MoSSe (space group Cm), freestanding sheet, 4 layers; HSE06@PBE (remark: doubtful); ionization energy: 5.27 eV
(11-20)-oriented InAlSb2 surface (space group P3m1), 6.7 Å film; PBE0@PBE; ionization energy: 5.64 eV
Cd2Zn3S3Se2 (space group R3m), (11-20) surface, 5.9 Å film; GGA-PBE; ionization energy: 5.91 eV
Hg3SeTe2 (space group P3m1), (11-20) surface, 9.0 Å film; PW91; ionization energy: 5.02 eV
SiO2 (space group Pna21), (100) surface, 5.1 Å film; LDA; ionization energy: 8.73 eV [observed: SiO2 (amorphous): ionisation energy = 9.4 eV]
indium(I) iodide (InI) (space group Cmcm), (010)-oriented surface, 6.2 Å film; SCAN; ionization energy: 5.11 eV
(10-10)-oriented wurtzite gallium arsenide surface, 3.5 Å film; PBE0@PBE; ionization energy: 6.03 eV [observed: GaAs (F-43m): ionisation energy = 5.47 eV (vacuum-cleaved surface)]
(10-11)-oriented corundum-type indium oxide surface, 6.9 Å film; RPBE; ionization energy: 7.70 eV [observed: In2O3 (Ia-3): ionisation energy = 8.15 eV]
AlCl3, neutral Al-on-Cl antisite in a sheet, 32-atom cell; LDA (remark: doubtful); ionization energy: 5.28 eV
(100)-oriented Cs2LiVS4 surface (space group Fddd), 7.3 Å film; GGA-PBEsol; ionization energy: 3.87 eV
wurtzite HgS (space group P63mc), (10-10) surface, 11.0 Å film; GGA-PBE; ionization energy: 5.58 eV [observed: HgS (phase not stated): ionisation energy = 5.9 eV (photoelectric threshold)]
(100)-oriented Si3GeSn2 surface (space group Imm2), 4.2 Å film, hydrogen-capped; GGA-PBE; ionization energy: 4.84 eV
wurtzite MgO (space group P63mc), (10-10) surface, 5.7 Å film; HSE03; ionization energy: 6.51 eV [observed: MgO (Fm-3m): ionisation energy = 9.1 eV (UPS)]
(110)-oriented NbNO surface (space group I41md), 7.0 Å film; HSE06@PBE; ionization energy: 7.14 eV
(11-20)-oriented BeZn2S2Se surface (space group P3m1), 3.7 Å film; PW91; ionization energy: 6.30 eV
ZrSnS4 (space group P2/m), freestanding sheet, 1 layer; rev-vdW-DF2; ionization energy: 6.68 eV
(100)-oriented PNbS4 surface (space group I-4), 5.6 Å film; HSE (remark: doubtful: the cells may differ in a second way, such as a distortion that only some of them made, so their differences needn't come from the stated change); ionization energy: 6.54 eV
Bi2InSbTe3Se3, freestanding sheet; PBE+D3(BJ); ionization energy: 5.44 eV
(100)-oriented SnSiO4 surface (space group I-4), 10.5 Å film; GGA-PBEsol; ionization energy: 7.99 eV
monoclinic HfO2 (space group P21/c), (001) surface, 10.3 Å film; PW91; ionization energy: 6.92 eV
sodium iodide (NaI) (space group Fm-3m), (110)-oriented surface, 9.1 Å film; GGA-PBEsol; ionization energy: 5.71 eV [observed: NaI (Fm-3m): ionisation energy = 7.26 eV (photoelectric threshold)]
(100)-oriented In2AlAs3 surface (space group Imm2), 8.4 Å film; PBE+D3(BJ); ionization energy: 5.04 eV
Mo2Te3S (space group Cm), freestanding sheet, 2 layers; r2SCAN+rVV10 (remark: doubtful); ionization energy: 4.48 eV
antimony trisulfide (Sb2S3) (space group R-3m), freestanding sheet, 3 layers; PBE+D3; ionization energy: 5.73 eV